When Mn₃PtTe₄ in C2/m (FM spin arrangement) is calculated with LDA, the calculated E_gap is 0.00 eV.

We ran rev-vdW-DF2 on BiCrS₂Br₂ in Pmm2 (under uniaxial strain of +1.2% in the [010] direction) and found that its density of states N(E) averaged over approximately EF ± 0.2 eV is 0.255 states/eV per atom, its DOS spin polarization near EF is 99.88 %, its largest local spin magnetic moment μ_spin is 2.993 Bohr magnetons, its strain energy is 0.584 meV atom⁻¹ and its uniaxial stress (tension positive) is 0.736 GPa.

We ran PBE+D3(BJ) on ordered MoSe₀.₅Te₁.₅ in P3m1 (under biaxial strain of -1.5% in the (0001) plane) and found that its hole eff. mass (directional harmonic avg.) is 2.600 m_e, its strain energy is 5.950 meV atom⁻¹ and its average in-plane stress (tensile positive) is -2.741 GPa.

We ran MACE-MPA-0 (machine-learned potential) on SrGa2TiO6 in P4/mmm and found that its enthalpy of formation is -2.02 eV atom⁻¹.

When alpha-HgI₂ in P4₂/nmc (under biaxial strain of -2.4% in the (001) plane) is calculated with PBE+D3(BJ) (remark: doubtful), the average ε∞ is 6.291 and the long-wavelength index of refraction (isotropic average) is 2.508. When unstrained HgI2 (P42/nmc) is measured, the refractive index is 2.5 (at 589 nm).

We ran PBEsol on CaCd₂ in I4/mmm and found that its lattice parameter along the a axis is 3.620 Å, its c-axis length is 11.15 Å, its ρ is 6.020 g/cm³ and its mean nearest-neighbour (NN) spacing is 3.069 Å.

When B1 InN (under biaxial strain of +1.5% in the (001) plane) is calculated with PBE (remark: doubtful), the density of states N(E) averaged over approximately EF ± 0.2 eV is 0.011 states/eV per atom.

When HfMoN₂ in P3̄m1 (under biaxial strain of +2% in the (0001) plane) is calculated with LDA, the out-of-plane strain ε⊥ for the (0001) orientation is -1.081 %.